1. silicon carbide (SiC) (space group P6_3mc), boron on the carbon sublattice at the C core of a basal 90° Shockley partial, 4H polytype, Burgers vector 1/3⟨1-100⟩, line along ⟨11-20⟩, glide plane (0001), core structure: glide set, with the single-period reconstruction, one defect per 12.3 Å of line: DFT-r2SCAN (remark: this method missed its lab check in Si) binding energy to the dislocation (positive = attractive) at a Fermi level 0.51 eV above the VBM 1.70 eV, binding energy to the dislocation (positive = attractive) at a Fermi level 2.07 eV above the VBM 1.11 eV
2. the gas-phase ligand exchange SiH3N(CH3)2 + BCl3 → SiH2ClN(CH3)2 + BHCl2: ωB97X-D3(BJ) Si–H bond distance (reacting bond, first reactant) 1.49 angstrom, MBO(Si–H) for the reacting bond in the first reactant 0.95, q_Hirshfeld(Si) in the first reactant 0.34 e, reacting B-Cl bond distance in reactant 2 1.74 angstrom, MBO of the reacting B–Cl bond in reactant 2 1.33, Hirshfeld partial charge on the B atom of the second reactant 0.16 e
3. non-crystalline Si3N4 with 4.3 surface NH2 and 4.3 surface NH per square nanometer, reaction N-H* + Si(nPr)(OMe)3 → N-Si(nPr)(OMe)2* + MeOH (Si(nPr)(OMe)3 = trimethoxy(propyl)silane), slab cell with a surface area of 1.16 nm²: r²SCAN+rVV10 (remark: its edge-sharing tetrahedra may be unusually reactive; one patch of a glass that a learned potential made; the slab has a lower form) d(Si–N) of the new bond in the product 1.70 angstrom
4. titanium disilicide (TiSi2) (space group Fddd), C54 structure, axes b < a < c, in biaxial tension in (100), equal strains in the plane, free along its normal: DFT-r2SCAN (remark: not checked against measurements; in r2SCAN an instability sets in before the peak) theoretical biaxial strength at the first true-stress peak 27.0 GPa, biaxial engineering strain ε_peak corresponding to the peak stress 12 %, ideal strength normalized by the biaxial modulus 0.058
5. cubic boron nitride, cobalt interstitial defect: DD-RSH-CAM (remark: a lower state may be missing; a charge may not be stable; this method missed its lab check) upper limit of the stable charge-state range 3 e
6. tetragonal STO, missing strontium atom, charge -1, spin 1/2, about C1 symmetry, nucleus: O with 2 Ti at 2.08 to 2.09 Å and 2 Sr at 2.72 to 2.78 Å, with the most spin: PBEsol on HSE06 geometries (remark: this charge is never the stable one; some of the distortion may be the host's own) ¹⁷O A_iso -19.9 MHz, uniaxial hyperfine constant b of the oxygen-17 nucleus (A∥ = a + 2b) -74.6 MHz, quadrupolar coupling constant χ of oxygen-17 -7.80 MHz, site spin magnetisation (Voronoi-cell integration) 0.520 electrons
7. bare (0001) surface of α-Al2O3, O atom (bonded to H and C, and to Al of the surface; donating an H bond to O) of intact adsorbed acetylacetone (enol), adsorbate coverage of 0.73 per nm²: r²SCAN ΔSCF on r²SCAN+rVV10 geometries (remark: not checked against measurements; at best metastable, as a reacted form is lower) core-level O 1s binding-energy shift (relative to O bonded to H and C in gaseous Hacac) 1.56 eV, initial-state part of the O 1s shift (relative to O bonded to H and C in gaseous Hacac) 2.57 eV, final-state (screening) part of the O 1s shift (relative to O bonded to H and C in gaseous Hacac) -1.01 eV
8. D022 vanadium trialuminide: rev-vdW-DF2 highest phonon wavenumber, LO-TO splitting not included 421 1/cm, phonon zero-point energy 0.050 eV atom⁻¹, S_vib at 298 K per mole of formula units 85.4 J/(mol K)
9. Hf(NMe2)4 adsorbed on Ge(100)-(2×1), with one H on each dimer atom, molecular adsorbate, areal density 0.78 nm⁻²: RPBE-D3//r²SCAN+rVV10 (remark: not checked against measurements) E_ads (negative for stable adsorption) -0.65 eV
10. fluorine interstitial (F_i) in low-density amorphous InGaZnO4, density 5.24 g/cc, site of a threefold-coordinated fluoride anion at charge -1, F bound to Zn at 2.13 and 2.17 Å and In at 2.28 Å, E_F at the bottom of the conduction band, ½F2 reference: DD-PBE0 (remark: a learned potential made the glass; not checked against measurements; one site in one model) E_f (q = -1) -3.70 eV
11. MeOH adsorbed on bare CoSi2(111), ending in a Si-Co-Si trilayer, coverage 0.91 per nm², intact: rev-vdW-DF2 (remark: not checked against measurements) E_ads (negative for stable adsorption) -0.61 eV
12. monoclinic HfO2 (space group P21/c), C on O's site next to S on O's site, charge +4, at a 3-fold site of O, C1 symmetry, local vibrational mode: the 3rd highest of 3: DFT-r2SCAN (remark: may lie within the host's longitudinal optical band) fraction of the mode's kinetic energy on one O atom 1.30 Å from the defect C atom 0.42, fraction of the mode's kinetic energy on one O atom 1.34 Å from the defect C atom 0.41, kinetic energy distribution (KED) fraction for the C atom in the defect 0.11
13. (Zn, Si) co-doped layered hexagonal GaN with 16.7% Zn and 16.7% Si on the cation sites, layers held flat, fully relaxed, single Ga32Zn8Si8N48 SQS: r²SCAN+rVV10 (remark: not checked against measurements) ΔE relative to wurtzite 483.8 meV per formula unit
14. atomic Rh adsorbed on Rh(111): r²SCAN+rVV10//rev-vdW-DF2 (remark: the same calculation in rev-vdW-DF2 missed its lab check; the slab's lower magnetic state isn't used) formation energy against Rh(s) 1.62 eV
15. the gas-phase dissociative electron attachment e⁻ + CoCl3 → CoCl2 + Cl⁻: r²SCAN-D4//ωB97X-D3(BJ) (remark: not checked against measurements) thermochemical reaction threshold ΔE(0 K) -1.04 eV
16. reaction Ru(cymene)(chd)* + O* → Ru(cymene)* + cyclo[CH(O)CH2CH2CHCHCH]* on Ru(0001), chd: 1,3-cyclohexadiene, cymene: p-cymene: harmonic transition-state theory on RPBE//rev-vdW-DF2 (remark: the path may rise further; the barrier may be too low, as DFT didn't follow the whole path; only an estimate, as no saddle converged) log10 of the forward rate coefficient in s⁻¹ per surface site at 200 °C, for unit coverages of the reactants -8.2, log10 of the forward rate coefficient in s⁻¹ per surface site at 300 °C, for unit coverages of the reactants -4.2, log10 of the forward rate coefficient in s⁻¹ per surface site at 400 °C, for unit coverages of the reactants -1.3, log10 of the reverse rate constant in s⁻¹ at 300 °C, per site at unit coverages -18.9